When GaPdO₂ (R3̄m) is calculated with HSE06, the E_form is -1.36 eV per atom.